Calculated properties

transition-state theory on HSE06-D3(BJ)//r2SCAN+rVV10 (no better than guessing on published processes) predicts that the initial uptake of SiH3(NSi2H6) with no inhibitor on Si(100)-(2×1), with one H on each dimer atom versus amorphous SiO2 with 4.1 OH per nm² (precursor at 10 Pa) (remark: r2SCAN+rVV10 missed its lab check on sticking probabilities; first steps on ideal surfaces, not a film's selectivity; one patch of a glass that a learned potential made; the slab has a lower form; this approach missed its lab check on selectivity) has a log10 uptake selectivity (rate on H-terminated Si over rate on SiO₂) at 150 °C of -12.5, a log10 uptake selectivity (rate on H-terminated Si over rate on SiO₂) at 250 °C of -9.9 and a log10 uptake selectivity (rate on H-terminated Si over rate on SiO₂) at 350 °C of -8.1.